{"compound": "N-doped (101̄3)[12̄10] symmetric tilt GB in hcp Ru", "system": "1 solute atom per 0.67 nm²", "method": "DFT (PBEsol)", "remark": "the same calculation in r2SCAN missed its lab check", "segregation energy at the most stable site, relative to an interstitial site in bulk Ru (negative = favorable segregation) [eV]": -1.34}